Calculated properties

formula & system & functional & remark & result \\
\hline
gas-phase reaction Al(N(CH3)2)2(iPr-amd) → Al(N(CH3)2)2 + iPr-amd & iPr-amd: N,N'-diisopropylacetamidinate & optB88-vdW//PBE0-D3(BJ) & not checked against measurements & ΔH$_{rxn}$ at 298 K 470.2 kJ mol⁻¹ \\
hydroxylated hexagonal La$_{2}$O$_{3}$(0001) at a coverage of 10.0 OH per nm² & reaction O-H* + ZrCp(NMe2)3 → O-Zr(C5H5)(NMe2)2* + HNMe2 (first ligand exchange), surface cell area 1.20 nm² & RPBE//r2SCAN+rVV10 & not checked against measurements & ΔE$_{ads}$ before reaction (negative if bound) 1.06 eV; reaction energy from separated reactants to separated products -0.10 eV; overall reaction energy at the best site found, separated reactants to separated products -0.11 eV; reaction energy from separated reactants to adsorbed products, before desorption 0.43 eV; energy of desorption of the gaseous product -0.53 eV \\
one Al atom on free-standing monolayer 1H-MoSe2 with two neighbouring empty Se columns & - & rev-vdW-DF2 on r2SCAN+rVV10 geometries & not checked against measurements; a trap on the path costs more to leave; leaving the opening costs more; this method shows no barrier at that structure & activation energy for penetration of the sheet from the site where it lands -0.05 eV \\
a-Si:H with 10 at.% H (H$_{12}$Si$_{108}$ model) & reaction Si-Si + NH3 → Si-NH2 + H-Si of one molecule with one Si-Si bond, one scissile bond of 2.49 Å, chosen for a low-energy TS, Si under attack linked to 4 Si, leaving-group Si linked to 4 Si at 82°, 111° and 132° to the scissile bond & rev-vdW-DF2 on r2SCAN+rVV10 geometries & not checked against measurements; a learned potential made the glass; some cells of the glass have a lower form & encounter complex energy relative to the infinitely separated molecule and glass 0.00 eV \\
CCHCC* → CHC* + C2* on Si-terminated PtSi(011) (b < a < c) & - & harmonic transition-state theory on RPBE//rev-vdW-DF2 & - & log10 k$_{f}$(200 °C) in s⁻¹ -7.3; log10 k$_{f}$(300 °C) in s⁻¹ -3.7; log10 k$_{f}$(400 °C) in s⁻¹ -1.1; 300 °C reverse rate constant per site at unit coverages, log10(k/s⁻¹) 3.9 \\
first transition state in the aqueous cleavage of the Hf-O bond of Hf(OH)3-OSi(OH)3 (a cluster model of a silicate of Hf) by HF2⁻ & 3 further explicit waters, etchant at 1 mol/L, a path on which the metal first binds the new group; at this point: Hf-F forms & ωB97M-V/SMD//B3LYP-D4 & - & Hf-O Wiberg bond order (bond to the leaving group) 0.70; IAO-derived charge of the hafnium center 1.73 e; IAO charge on the leaving O -0.98 e; WBI of the forming Hf–F bond 0.10 \\
the aqueous cleavage of the Si-Si bond of Si(OH)3-SiH2OH (a cluster model of silicon) by water & 3 further explicit waters, in pure water, associative path & r2SCAN-D4/SMD//B3LYP-D4 & this method missed its lab check; the change with temperature is unreliable & log10(k$_{Eyring}$/s⁻¹) per bond at 80 °C in pure water -3.3; log10(k$_{Eyring}$/s⁻¹) per bond at 160 °C in pure water -2.2 \\
the aqueous cleavage of the Si-Si bond of Si(OH)-Si across the dimer of a nine-atom cage cut from Si(100) and capped with H (a cluster model of silicon) by HF & 3 further explicit waters, etchant at 1 mol/L, associative path & ωB97M-V/SMD//B3LYP-D4 & this method missed its lab check; the change with temperature is unreliable & ΔG‡(80 °C, largest rise from reactants or any earlier minimum) 65.9 kJ mol⁻¹; log10 of the pseudo-first-order Eyring rate constant per bond in s⁻¹ at 80 °C and 1 mol/L etchant 3.1 \\
BH* dissociation to B* and H* on the Ru(0001) surface & - & rev-vdW-DF2 & not checked against measurements & Δ$_{r}$E for separately adsorbed species -0.09 eV \\
hydroxyl-terminated α-Al$_{2}$O$_{3}$(0001) (15.3 μ-OH/nm²) & band of the symmetric C-H stretch of CH3 bonded to Si (2 modes per cell) at the reacting site after the step O-H* + SiMe2(NMe2)2 → O-SiMe2(NMe2)* + HNMe2, 1.4 nm² supercell & DFT (PBEsol) & not checked against measurements; the product may have lower forms & out-of-plane IR intensity per cell 0.7 km/mol \\
cubic diamond (C) & nitrogen substitutional, charge state -1 & DFT (PBEsol) & from a small supercell, whose images affect the defect strongly & on-site spring constant k$_{min}$ of nitrogen in the most compliant direction 22.4 eV/Å²; on-site IFC of N (intermediate axis) 52.6 eV/Å²; on-site IFC of N (stiffest axis) 52.6 eV/Å² \\
amorphous Si3N4 with 4.3 NH2 and 4.3 NH per nm² & tricarbonyl(trimethylenemethane)ruthenium adsorbed on a full inhibitor layer of acetic acid (bound by AcOH + NH2* → C2H3O2* + NH3; 4.3 per nm²), less one molecule per cell,, 1.16 nm² cell & transition-state theory on ωB97M-V//r2SCAN+rVV10 & not checked against measurements; one patch of a glass that a learned potential made; the slab has a lower form; with estimated vibrations & Arrhenius E$_{des}$ for intact molecular desorption at 250 °C 0.61 eV; base-10 logarithm of the rate constant for desorption of the intact molecule in s⁻¹ at 150 °C 10.2; base-10 logarithm of the rate constant for desorption of the intact molecule in s⁻¹ at 250 °C 11.7; base-10 logarithm of the rate constant for desorption of the intact molecule in s⁻¹ at 350 °C 12.6 \\